r2SCAN run on arsenic dangling bond backed by two Ga atoms and one As atom, near an Al₂O₃/GaAs(001) (As-terminated) interface, 1.6 Å into the GaAs from interface 2, the lower As-terminated (001) face of GaAs against Al2O3, total charge 0, reaction: among the atoms of As-H + HF, a step that breaks As-H, As-H, Ga-As and Al-F and forms As-As, As-H, Ga-H, Al-F, O-Al and Al-F (remark: one path at one site in one model; an end point may not be fully relaxed; the path dips below its start; not checked against measurements) finished: relative energy of the initial configuration (zero: neutral passivated defect alone + gaseous HF) = -1.80 eV
HSE06 run on As dangling bond (back-bonds to one As, one Ga and one In) near Al₂O₃ on In₀.₅Ga₀.₅As(001) with an As-terminated surface, 1.4 Å into the In0.5Ga0.5As from interface 2, the lower As-terminated (001) face of In0.5Ga0.5As against Al2O3, total charge 0, reaction: among the atoms of As-H + HF, a step that breaks As-H, As-H and Al-F and forms As-F and H-H (remark: one path at one site in one model; an end point may not be fully relaxed; not checked against measurements) finished: relative energy of the initial configuration (zero: neutral passivated defect alone + gaseous HF) = -1.45 eV